Compound  Space group  System  Method  Remark  Result
Ba2TeS  P4/mmm, no. 123  -  optB88-vdW  -  harmonic average of the effective mass of holes over crystal directions 0.425 m₀; energy of mixing ΔE_mix (reference states: BaS and BaTe, both in space group Fm-3m) 90.35 meV atom⁻¹
PtNiGeSi (100)  Pmn2_1, no. 31  film thickness 5.4 Å  WC  doubtful: it includes the strain energy of another functional's geometry  surface energy per unit area 1.76 J/m^2
WMoSe3Te  P3m1, no. 156  Se_Te× (next to 3 W), relative to the pure elements, supercell of 36 atoms  DFT (PBE)  doubtful: it includes the strain energy of another functional's geometry  defect formation energy -1.02 eV
NbSiAs  P4/nmm, no. 129  Ta_Nb, 1 in every 8 substituted  r²SCAN+rVV10  doubtful: it includes the strain energy of another functional's geometry  substitutional energy 0.31 eV
MoSeTe  -  sheet  DFT (PBE)  doubtful  CBM depth below vacuum 4.10 eV
Zn4SnGeSi2N8  P1, no. 1  -  DFT (PBE)  -  calculated band-gap energy 1.90 eV
BaCoMnGe2 (010)  Fdd2, no. 43  film thickness 10.6 Å  DFT (PBE)  doubtful  surface energy per unit area 1.00 J/m^2
Ti3NbSi8  Cm, no. 8  Hf_Ti (site 1 of 2), 1 in every 6 substituted  AM05  doubtful: it includes the strain energy of another functional's geometry  substitutional energy 0.29 eV
nickel monosilicide (NiSi)  Pmmn, no. 59  (010) slab, film thickness 8.1 Å  DFT (PBEsol)  -  surface energy per unit area 1.91 J/m^2
Pb4S2SeTe (100)  C2/m, no. 12  film thickness 21.1 Å  DFT (PBEsol)  -  CBM depth below vacuum 4.60 eV
NbSiC2  P63mc  Sc substituting for Nb, 1 in 8  DFT (PBE)  -  a-axis lattice constant 3.244 Å; cell parameter along the c axis 10.98 Å; average distance from the dopant site to its 4 nearest neighbors 2.162 Å; volume change per atom 0.679 %
KAg2SbTe4  I-42m, no. 121  -  SevenNet-l3i5 (machine-learned potential)  -  volume 36.8 Å3/atom
NaGaTe2 (101)  I4/mcm, no. 140  film thickness 15.5 Å  DFT (r2SCAN)  -  CBM depth below vacuum 4.19 eV
WGeSi  I4mm, no. 107  -  DFT (r2SCAN)  -  DOS within ~0.4 eV of EF 0.164 states/eV per atom
PtNi3  -  (111) film, about 8 Å thick, with Ge for the outermost Pt  DFT (PBE)  -  average nearest-neighbor distance 2.528 Å; out-of-plane distance between the outermost atoms 6.377 Å; distance from a substituent to the closest unsubstituted atom of the slab 2.586 Å
SrGaAl  P-6m2  (11-20) surface, 8.7 Å film  DFT (LDA)  doubtful: it includes the strain energy of another functional's geometry  surface energy per unit area 1.19 J/m^2